Task: estimate the r²SCAN result for Mo3KTe3 (space group P6_3/m).
Answer: shear modulus 19 GPa and Young's modulus 46 GPa

Q: What does r²SCAN give for Ga2Y4N (space group I4/mmm)?
A: The shear modulus is 42 GPa and the Young's modulus is 107 GPa.

Task: estimate the r²SCAN result for SnAlF5 (space group C2/m).
Answer: shear modulus 14 GPa and Young's modulus 35 GPa

Task: estimate the r²SCAN result for B2 MnV (spin-paired calculation).
Answer: shear modulus 138 GPa and Young's modulus 353 GPa

Task: estimate the r²SCAN result for BaPTe3 (space group P21/c).
Answer: shear modulus 8 GPa and Young's modulus 22 GPa

Q: What does r²SCAN give for TiV2C3 (space group C2/m)?
A: The shear modulus is 220 GPa and the Young's modulus is 531 GPa.

Q: What does r²SCAN give for Al3Tc3Hf2Sc4 (space group P-3m1)?
A: The shear modulus is 54 GPa and the Young's modulus is 143 GPa.

Q: What does r²SCAN+rVV10 give for Cd4TeSeS2 (space group I-42m)?
A: The shear modulus is 15 GPa and the Young's modulus is 40 GPa.

Q: What does r²SCAN give for PtGe2 (space group Pnnm)?
A: The shear modulus is 61 GPa and the Young's modulus is 158 GPa.

Task: estimate the r²SCAN+U+rVV10 result for WRb2OF6 (space group Cm).
Answer: shear modulus 3 GPa and Young's modulus 7 GPa

Task: estimate the r²SCAN result for Ba7Hg2Zn4Hf4O21 (space group I-4m2).
Answer: shear modulus 33 GPa and Young's modulus 87 GPa

Task: estimate the r²SCAN result for BaSiN2 (space group Cmce).
Answer: shear modulus 41 GPa and Young's modulus 108 GPa

Task: estimate the r²SCAN result for baddeleyite-type NbON (space group P2_1/c).
Answer: shear modulus 124 GPa and Young's modulus 321 GPa

Task: estimate the r²SCAN result for WZnN2 (space group P6_3/mmc).
Answer: shear modulus 126 GPa and Young's modulus 330 GPa

Q: What does r²SCAN give for AlCaSiH (space group P3m1)?
A: The shear modulus is 43 GPa and the Young's modulus is 103 GPa.

Q: What does r²SCAN+U give for Sr2HoMoO6 (space group P21/c)?
A: The shear modulus is 72 GPa and the Young's modulus is 187 GPa.

Q: What does r²SCAN give for HfTi3Ir4GeSb3 (space group P-42m)?
A: The shear modulus is 57 GPa and the Young's modulus is 153 GPa.

Q: What does r²SCAN give for In3O2 (space group R-3m)?
A: The shear modulus is 23 GPa and the Young's modulus is 60 GPa.

Task: estimate the r²SCAN+rVV10 result for Bi3Ni4 (space group Cmcm).
Answer: shear modulus 40 GPa and Young's modulus 107 GPa

Task: estimate the r²SCAN+U result for Ca2Fe3SbP6O24 (space group R3).
Answer: shear modulus 56 GPa and Young's modulus 143 GPa

Task: estimate the r²SCAN+rVV10 result for TeSeO4 (space group Cc).
Answer: shear modulus 26 GPa and Young's modulus 64 GPa

Q: What does PBEsol give for BeLiSi (space group P6_3/mmc)?
A: The shear modulus is 49 GPa and the Young's modulus is 118 GPa.

Task: estimate the r²SCAN result for BAsO3 (space group Pna21).
Answer: shear modulus 8 GPa and Young's modulus 19 GPa

Q: What does r²SCAN+rVV10 give for SnHgCs2Te4 (space group P4/nbm)?
A: The shear modulus is 11 GPa and the Young's modulus is 27 GPa.